First-principles data

PBEsol run on neutral 180° wall between polar domains in SnS-structured monolayer SnGeTe2 (top Ge–Te, bottom Sn–Te), started on a row with an upper metal, two walls per 10 cells (remark: not checked against measurements; the wall may be at a saddle, and functionals differ widely) finished: domain-wall energy per unit length (negative when stripes are favoured) = 20.08 meV/Å, domain-wall width from the steepest row-to-row gradient = 10.0 Å, maximum polar displacement between domain walls normalized to the single-domain value = 0.94